Computed values

a bilayer of α-In2Se3-type Al2Te3 (fourfold side down) sliding from AbBcA BaAcB to AbBcA CbBaC stacking, sites lettered from the bottom, anions in capitals by r²SCAN+rVV10 → a (constrained to the monolayer lattice constant a_ML) 4.085 Å
bilayer of α-In2Se3-type Al2Se3, upper layer fourfold side up and lower layer fourfold side down, sliding from AbBcA BaCcB to AbBcA CbAaC stacking, sites lettered from the bottom, anions in capitals by rev-vdW-DF2 (remark: not checked against measurements) → a (constrained to the monolayer lattice constant a_ML) 3.765 Å, change in the electrostatic potential step (top vacuum minus bottom vacuum) -52.7 mV, reversible 2D polarisation P_⊥ (half the absolute change in perpendicular dipole moment per unit area) 0.233 pC/m, C11 (2D, monolayer) 98.8 N/m, C12 (2D, monolayer) 30.3 N/m
AbbA BaaB AccA CaaC-stacked 4-layer GaSe, sites lettered from the bottom, anions in capitals by r²SCAN+rVV10 → a (constrained to the monolayer lattice constant a_ML) 3.751 Å
bilayer of GaSe-type GaInS2 (S-Ga-In-S from the bottom) on PtSe2 sliding from AbC AbbA to AbC BccB stacking, sites lettered from the bottom, anions in capitals, strained to a common lattice by DFT-LDA (remark: not checked against measurements) → in-plane lattice parameter a 3.669 Å, change in the electrostatic potential step (top vacuum minus bottom vacuum) -119.1 mV, reversible 2D polarisation P_⊥ (half the absolute change in perpendicular dipole moment per unit area) 0.527 pC/m, E_barrier for interlayer sliding out of AbC AbbA stacking 32.05 meV per unit cell, sliding barrier normalized by interface area, starting from AbC AbbA stacking 2.748 meV/Å², sliding barrier out of AbC BccB stacking 13.54 meV per unit cell
SnSSe(S-Sn-Se)/ZrSe2 on sliding AbC AbC → AbC BcA, SnSSe on top and its atoms listed from the bottom, sites lettered from the bottom, anions in capitals, strained to a common lattice by optB86b-vdW (remark: not checked against measurements) → in-plane lattice parameter a 3.757 Å
MoS2, 6 layers, stacked AbA BcB AbA CaC BcB CaC, sites lettered from the bottom, anions in capitals by rev-vdW-DF2 (remark: not checked against measurements) → a (constrained to the monolayer lattice constant a_ML) 3.163 Å, ΔV (top vacuum − bottom vacuum) 63.5 mV, P_2D (out of plane, positive upward) 0.562 pC/m